Cu (Fm-3m), cleavage through a sheet of Ni on Cu sites in the (111) plane, 4.52 Ni per nm² or 1 per 4 primitive cells of the plane, neutral cell, cut between atomic planes 2.06 Å apart by r2SCAN (remark: not checked against measurements) => relaxed work of separation W_sep (both surfaces combined) 3.33 J m⁻²